{"formula": "zincblende BP", "case": "Mgᵢ, charge +2", "xc": "DFT-HSE06", "remark": "from a small supercell, whose images affect the defect strongly", "distance from Mg to B (the 4 nearest B) [Å]": 2.07, "stretching force constant between Mg and B (the 4 nearest B) [eV/Å²]": 9.0, "distance from Mg to P (the 6 nearest P) [Å]": 2.38, "stretching force constant between Mg and P (the 6 nearest P) [eV/Å²]": 7.2}